First-principles data

[r2SCAN+rVV10, without spin-orbit coupling, over all directions] rhombohedral CaMgS2 (R-3m): CBM effective mass = 0.46 m_0
[r2SCAN] ReCoSi (Pnma) (remark: the magnetic order is undecided): largest atomic magnetic moment = 0.28 Bohr magnetons, volume magnetization μ0M = 0.06 T, magnitude of the spin polarization at the Fermi level = 39 %, energy of the lowest non-ferromagnetic order relative to the ferromagnetic state = 0.0 meV per magnetic atom
[r2SCAN] tetragonal Ta2CoAu (P4/nmm): largest atomic magnetic moment = 1.60 Bohr magnetons, volume magnetization μ0M = 0.00 T, magnitude of the spin polarization at the Fermi level = 0.00 %, energy of the lowest non-ferromagnetic order relative to the ferromagnetic state = -35 meV per magnetic atom
[r2SCAN+rVV10] triclinic Y8O7(O2)5 (P-1): enthalpy of formation = -3.1 eV atom⁻¹
[r2SCAN+rVV10] Zr2SiAs3 (P-4m2): crystal density = 6.55 g/cc, atomisation energy per atom = 5.26 eV atom⁻¹, DOS at the Fermi level = 0.256 per eV per atom
[r2SCAN+rVV10] RbLi2Bi2SbTe3Se3 (P3m1), no spin: crystal density = 6.03 g/cc, atomisation energy per atom = 2.98 eV atom⁻¹
[r2SCAN] CaThSb2 (R-3m): enthalpy of formation = -1.2 eV atom⁻¹
[HSE06] trigonal CaMgZnAs2 (P3m1): computed band-gap energy = 1.5 eV
[HSE06] Sn2Nb2O7 (C2/c): cell volume per atom = 15 Å3/atom
[r2SCAN] hexagonal Ta3V2Si3C (P6_3/mcm): shear modulus = 144 GPa, Young's modulus of elasticity = 356 GPa
[r2SCAN] trigonal discandium carbide (P-3m1), (0001) facet (remark: on (0001), next to Sc): r2SCAN final-state (FS) energy of H2 split into neighbouring adsorbates = -2.06 eV
[r2SCAN] ZnIn2GeN4 (I-4): enthalpy of formation = -0.2 eV atom⁻¹
[HSE06] monoclinic CdZn2MnN16H32Cl8 (P2/m): computed band-gap energy = 4.9 eV
[r2SCAN] hexagonal SmPd2Pb (P6_3/mmc), (10-12) facet: surface formation energy = 1.0 J/m2
[r2SCAN+rVV10] monoclinic niobium trisulfide (P2_1/m): crystal density = 4.21 g/cc, E_compound − E_competing phases = 53 meV/atom, atomisation energy per atom = 4.92 eV atom⁻¹, DOS at the Fermi level = 0.33 per eV per atom [measured: NbS3 (distorted ZrSe3 type, P-1): density = 4.143 g/cm³]
[r2SCAN+rVV10] orthorhombic copper(II) sulfate (Pnma): shear modulus = 38 GPa, Young's modulus of elasticity = 98 GPa
[r2SCAN] triclinic Ba8Bi3AsSe2 (P1): enthalpy of formation = -1.5 eV atom⁻¹
[r2SCAN] rhombohedral PtCu2Be8Zn (R3m), (01-15) facet: surface formation energy = 2.3 J/m2
[r2SCAN+rVV10] orthorhombic niobium trichloride (Amm2): computed lowest direct bandgap = 0.36 eV
[HSE06] ScSbS3 (P21/m): computed band-gap energy = 1.3 eV
[r2SCAN+rVV10] tetragonal W10Hg3Si16 (I4/mmm): enthalpy of formation = -0.2 eV atom⁻¹
[HSE06] YBi2O4Cl (P4/mmm): net magnetic moment μ = 0.0 μB per atom
[HSE06] trigonal Th2Pa2O9 (P-3m1): computed lowest direct bandgap = 4.73 eV
[PBEsol] rhombohedral Ti2PSe2 (R-3m): enthalpy of formation = -1.2 eV atom⁻¹
[r2SCAN] rhombohedral SrPtO3 (R-3): enthalpy of formation = -1.6 eV atom⁻¹
[r2SCAN with independent particles and HSE06's gap] rhombohedral B2SeS (R3m), gap: HSE06, wavelength: 589, thickness: 500: variation of the optical absorption onset with polarisation = 0.08 eV, α at λ = 589 nm = 0.00 per μm, photovoltaic efficiency limit for an absorber thickness of 500 nm = 0.0 %, independent-particle electronic dielectric constant = 6.34, V-number = 23.6
[r2SCAN] rhombohedral CaAu3Al7 (R-3c): shear modulus = 49 GPa, Young's modulus of elasticity = 126 GPa
[DD-RSH-CAM with spin-orbit coupling] monoclinic Tl2HgCdInTa3O14 (C2/m): computed Eg^dir − Eg (DD-RSH-CAM) = 0.02 eV
[r2SCAN] cubic Nb3Re (Fm-3m): enthalpy of formation = -0.2 eV atom⁻¹
[r2SCAN+rVV10] L12 Cu3Ag (Pm-3m), (110) facet: vacuum work function = 4.5 eV
[an optimally tuned hybrid (PBE-based)] rhombohedral MgZn3O4 (R3m): tuned short-range exact-exchange admixture = 33.7 %, spread of the WF selected for tuning = 0.89 Å²
[r2SCAN] rhombohedral Y2ReIr3 (R-3m), (01-12) facet: vacuum work function = 3.8 eV